Calculated properties

| Formula | Space group | Case | Theory | Remark | Result |
|---|---|---|---|---|---|
| cubic TaC | Fm-3m | under (001)[110] shear, all other stress components relaxed | DFT (PBEsol) | past the first instability in r2SCAN | shear force per unit deformed area at 21% shear strain 33.8 GPa; shear force per unit deformed area at 24.5% shear strain 36.3 GPa; shear force per unit deformed area at 26.6% shear strain 36.6 GPa; shear force per unit deformed area at 28% shear strain 36.5 GPa; shear force per unit deformed area at 29.8% shear strain 35.9 GPa; shear force per unit deformed area at 31.5% shear strain 34.7 GPa |
| cubic NbN | Fm-3m | shear plane (110), shear direction [1-10], constant isotropic confining pressure 4 GPa, all other stresses relaxed, stress and strain zeroed after pressurization | RPBE | in r2SCAN the structure is unstable, or nearly so, even before it's strained | shear force per unit deformed area at 1.4% shear strain 3.69 GPa; shear force per unit deformed area at 3.5% shear strain 8.61 GPa; shear force per unit deformed area at 7% shear strain 15.8 GPa; shear force per unit deformed area at 10.5% shear strain 20.9 GPa; shear force per unit deformed area at 14% shear strain 23.4 GPa; shear force per unit deformed area at 17.5% shear strain 24.2 GPa |
| monoclinic ZrO2 | P2_1/c | baddeleyite structure, a < b < c, β = 99°, (110)[00-1] shear, all other stress components relaxed | RPBE | - | shear force per unit deformed area at 8.8% shear strain 2.67 GPa; shear force per unit deformed area at 10.5% shear strain 1.26 GPa |